First-principles data

r2SCAN gives PtCa2O4 (#74) an occupation n_5d per Pt atom of 7.7, an occupied Pt 5d band center relative to the valence band maximum of -3.83 eV, an occupation n_2p per O atom of 5.1 and an occupied O 2p band center relative to the valence band maximum of -3.15 eV.
r2SCAN predicts that 119Sn Mössbauer spectroscopy of Sn5Ir4Ba2 (#63) has a ⟨δ⟩ relative to CaSnO3 or SnO2 of 1.75 mm/s.
r2SCAN shifted to the HSE06 gap gives ScPO4 (P6422) an ordinary refractive index at 589 nm of 1.55 and a refractive index at 589 nm for light polarized along c of 1.56.
r2SCAN gives AgMgAs (#62) a first-neighbor distance r(Ag–As) of 2.62 angstrom and a first-neighbor distance r(Mg–As) of 2.72 angstrom.
r2SCAN gives Ga2PdBaGe (#107) a main component Vzz of the EFG tensor at Ba of 6.19 ×10²¹ V/m², an EFG asymmetry parameter η at the Ba site of 0.00, an unsigned quadrupole coupling constant (QCC) of Ba of 35.3 MHz, a highest zero-field quadrupole resonance frequency of the Ba nuclei of 17.7 MHz, a main component Vzz of the EFG tensor at Pd of -3.29 ×10²¹ V/m² and an EFG asymmetry parameter η at the Pd site of 0.00.
r2SCAN gives AlZn4Sc5 (#123) a calculated VBM–CBM gap of 0.0 eV.
r2SCAN gives NbSb2 (#12) a DOS(EF) of 0.12 per eV per atom.
HSE06 predicts that Mn5LaSr4O13 (#6) has a calculated minimum direct energy gap of 2.71 eV.
r2SCAN gives La3Ag3Au2 (P-62m) (remark: metallic, and in good metals electrons carry most of the heat) a B/G of 3.18, a longitudinal sound velocity vL of 3.22 km/s, a transverse acoustic velocity of 1.52 km/s, an average acoustic velocity of 1.71 km/s, a Debye temp. of 172 K and a lower limit of lattice thermal conductivity of 0.40 W m-1 K-1.
r2SCAN predicts that AuAgSr2P2 (#187) has a main component Vzz of the EFG tensor at Sr of -0.94 ×10²¹ V/m², an EFG asymmetry parameter η at the Sr site of 0.00, an unsigned quadrupole coupling constant (QCC) of Sr of 6.91 MHz, a highest zero-field quadrupole resonance frequency of the Sr nuclei of 1.15 MHz, a main component Vzz of the EFG tensor at Ag of 24.7 ×10²¹ V/m² and an EFG asymmetry parameter η at the Ag site of 0.00.
r2SCAN+rVV10 predicts that Cs2KPaSe4 (P2/m) has a pressure coefficient of the band gap dE_g/dP of 23.6 meV/GPa, a calculated band-gap deformation potential dE_g/d ln V of -0.64 eV, a calculated direct-gap volume deformation potential aV of -0.59 eV and a bulk modulus of 26.9 GPa.
r2SCAN+rVV10 gives C23H30O9 (#1) an elastic shear modulus of 4.6 GPa, a Young modulus of 12.0 GPa, a Poisson's ratio (μ) of 0.31, a D_calc of 1.37 g/cm3, a bulk modulus of 9.8 GPa and a universal elastic anisotropy index of 1.5.
r2SCAN gives Y2HfAs3 (I4/mmm) a volume-normalised absorption cross-section of a small spherical particle in water over 400–700 nm of 11 μm²/μm³ and a volume-normalised absorption cross-section of a small spherical particle in water over 700–1350 nm of 11 μm²/μm³.
r2SCAN predicts that CsAsTeO6 (#149) has a volume per atom of 17 Å3/atom.
r2SCAN gives Fe4ZnC (C2/c) a formation energy per atom of 0.1 eV per atom.
r2SCAN shifted to the HSE06 gap predicts that ReLi5N4 (#59) has a long-wavelength refractive index of 2.20, a clamped-ion dielectric permittivity ε(∞) of 4.82, a real part of the complex refractive index at 589 nm of 2.28, a zero-frequency electronic birefringence Δn(0) of 0.107, a refractive-index anisotropy at 589 nm of 0.123 and an Abbe coefficient of 18.